First-principles data

Crystal & Method & Remark & Standard deviation over sites of the Fermi level at which charge states +1 and -1 have equal formation energy [eV] & σ[ε(+1/-1)] over sites, any downhill hops included for each charge state [eV] \\
\hline
an O vacancy holding one H in amorphous InGaZnO4 & DD-PBE0 & a learned potential made the glass; not checked against measurements; leaves out sites that trap nothing; some of its traps are shallow in r2SCAN, and may ionise in a larger cell & 0.25 & 0.26 \\